low-density a-InGaZnO4 model with ρ = 4.75 g·cm⁻³, In atom (bonded to 6 O; to 5 O without the defect; 3.97 Å from the defect) at an O vacancy (charge +2; the missing O was bonded to 3 In; nearest metals In at 2.4 Å, In at 2.6 Å, In at 2.9 Å, Zn at 3.1 Å and In at 4.0 Å) / LAK on r2SCAN geometries (remark: such values missed their lab check, which had only other elements; a learned potential made the glass) / quadrupole coupling C_Q of ¹¹⁵In -183 MHz